Computed values

marcasite-type CuSe$_{2}$; DFT (PBEsol); D(E) averaged from about 0.2 eV below to about 0.2 eV above E$_{F}$: 0.470 states/eV per atom
Li$_{2}$RhIn (F$\bar{4}$3m); DFT (PBE); D(E) averaged from about 0.2 eV below to about 0.2 eV above E$_{F}$: 0.372 states/eV per atom; mean carrier speed at the Fermi energy: 7.327 10⁵ m/s
Bi$_{2}$RuFeO$_{6}$ (R3), -2.4% biaxial strain in the (0001) plane; DFT (PBEsol); D(E) averaged from about 0.2 eV below to about 0.2 eV above E$_{F}$: 0.661 states/eV per atom; spin polarization around the Fermi energy: 28.60 %; largest local spin magnetic moment μ$_{spin}$: 3.592 Bohr magnetons; elastic strain energy: 9.826 meV atom⁻¹; mean in-plane stress (negative in compression): -5.164 GPa
In$_{2}$NAs (P3m1), +1% biaxial strain in the (0001) plane; DFT (r2SCAN); D(E) averaged from about 0.2 eV below to about 0.2 eV above E$_{F}$: 0.159 states/eV per atom; mean carrier speed at the Fermi energy: 3.708 10⁵ m/s
ordered W$_{0.2}$Mo$_{0.8}$ (I4/m), +0.5% biaxial strain in the (100) plane; DFT (PBE); D(E) averaged from about 0.2 eV below to about 0.2 eV above E$_{F}$: 0.567 states/eV per atom
L12 PdCu$_{3}$ (Pm$\bar{3}$m), -3% biaxial strain in the (001) plane; revPBE; D(E) averaged from about 0.2 eV below to about 0.2 eV above E$_{F}$: 0.352 states/eV per atom; mean carrier speed at the Fermi energy: 7.206 10⁵ m/s
ZrSnS$_{4}$ (P$\bar{4}$m2), on the lattice of ZrSnSe4; DFT (PBEsol) (remark: doubtful); D(E) averaged from about 0.2 eV below to about 0.2 eV above E$_{F}$: 0.187 states/eV per atom
CrNbN2 (P-6m2); DFT (PBEsol) (remark: not the ground state); D(E) averaged from about 0.2 eV below to about 0.2 eV above E$_{F}$: 0.555 states/eV per atom; mean carrier speed at the Fermi energy: 2.384 10⁵ m/s; spin polarization around the Fermi energy: 25.06 %; largest local spin magnetic moment μ$_{spin}$: 1.083 Bohr magnetons
NiAs-type AlAs (P6$_{3}$/mmc); DFT (PBE); D(E) averaged from about 0.2 eV below to about 0.2 eV above E$_{F}$: 0.201 states/eV per atom; mean carrier speed at the Fermi energy: 6.833 10⁵ m/s; energy difference ΔE with respect to the zincblende phase: 246.3 meV atom⁻¹
Co$_{2}$NiCu (Cm); DFT (PBEsol); D(E) averaged from about 0.2 eV below to about 0.2 eV above E$_{F}$: 1.077 states/eV per atom; mean carrier speed at the Fermi energy: 2.567 10⁵ m/s; spin polarization around the Fermi energy: -69.18 %; largest local spin magnetic moment μ$_{spin}$: 1.655 Bohr magnetons
NbTi (Pm$\bar{3}$m), on the lattice of NbRu; RPBE; D(E) averaged from about 0.2 eV below to about 0.2 eV above E$_{F}$: 1.666 states/eV per atom; mean carrier speed at the Fermi energy: 4.476 10⁵ m/s
TiAuCu$_{2}$ (P4/mmm), -1% biaxial strain in the (001) plane; DFT (PBEsol); D(E) averaged from about 0.2 eV below to about 0.2 eV above E$_{F}$: 0.790 states/eV per atom; spin polarization around the Fermi energy: 22.61 %; largest local spin magnetic moment μ$_{spin}$: 0.349 Bohr magnetons; elastic strain energy: 1.346 meV atom⁻¹; mean in-plane stress (negative in compression): -1.338 GPa
Ti$_{2}$CN (P4/mmm), at 8 GPa; DFT (PBE); D(E) averaged from about 0.2 eV below to about 0.2 eV above E$_{F}$: 0.299 states/eV per atom; mean carrier speed at the Fermi energy: 6.216 10⁵ m/s
MgFeO$_{2}$ (R$\bar{3}$m), +3% uniaxial strain along [1-100]; DFT (r2SCAN); D(E) averaged from about 0.2 eV below to about 0.2 eV above E$_{F}$: 0.422 states/eV per atom; mean carrier speed at the Fermi energy: 1.991 10⁵ m/s; spin polarization around the Fermi energy: -100 %; largest local spin magnetic moment μ$_{spin}$: 3.644 Bohr magnetons
Ba6ZrSnO2 (P4/mmm); SCAN; D(E) averaged from about 0.2 eV below to about 0.2 eV above E$_{F}$: 1.154 states/eV per atom
Ba$_{2}$FeVO$_{6}$ (Pmm2), -0.8% uniaxial strain along [100]; DFT (LDA); D(E) averaged from about 0.2 eV below to about 0.2 eV above E$_{F}$: 0.266 states/eV per atom; spin polarization around the Fermi energy: -41.06 %; largest local spin magnetic moment μ$_{spin}$: 3.179 Bohr magnetons
TiSiCSn (R3m); DFT (PBE); D(E) averaged from about 0.2 eV below to about 0.2 eV above E$_{F}$: 0.610 states/eV per atom; spin polarization around the Fermi energy: 12.50 %; largest local spin magnetic moment μ$_{spin}$: 0.641 Bohr magnetons
CuGaSe$_{2}$ (P4/mmm); DFT (PBEsol); D(E) averaged from about 0.2 eV below to about 0.2 eV above E$_{F}$: 0.401 states/eV per atom; mean carrier speed at the Fermi energy: 7.607 10⁵ m/s
ordered ZrS$_{0.5}$Se$_{1.5}$ (P3m1); GFN1-xTB (tight binding) (remark: doubtful: it relaxed to a cell whose proportions differ from the given one's by over 8%); D(E) averaged from about 0.2 eV below to about 0.2 eV above E$_{F}$: 0.304 states/eV per atom; G$_{VRH}$: 12.78 GPa; VRH Young's modulus: 35.22 GPa; C$_{11}$: 104.0 GPa; C$_{12}$: 46.25 GPa; C$_{13}$: 20.80 GPa
AuPd4In3 (P-6m2), at 5 GPa; DFT (PBE); D(E) averaged from about 0.2 eV below to about 0.2 eV above E$_{F}$: 0.636 states/eV per atom
ZrMoC2 (P4/mmm); WC; D(E) averaged from about 0.2 eV below to about 0.2 eV above E$_{F}$: 0.422 states/eV per atom; mean carrier speed at the Fermi energy: 6.272 10⁵ m/s
Co3Cu2 (C2/m), +1.6% biaxial strain in the (100) plane, other dimensions held; AM05; D(E) averaged from about 0.2 eV below to about 0.2 eV above E$_{F}$: 1.093 states/eV per atom; spin polarization around the Fermi energy: -69.37 %; largest local spin magnetic moment μ$_{spin}$: 1.582 Bohr magnetons; elastic strain energy: 8.405 meV atom⁻¹; mean in-plane stress (negative in compression): 7.381 GPa
PdNiSi$_{2}$ (Pmn2$_{1}$), +5.4% shear strain between [001] and [100]; DFT (r2SCAN); D(E) averaged from about 0.2 eV below to about 0.2 eV above E$_{F}$: 0.300 states/eV per atom
PtHg4 (Im-3m); DFT (PBEsol); D(E) averaged from about 0.2 eV below to about 0.2 eV above E$_{F}$: 0.203 states/eV per atom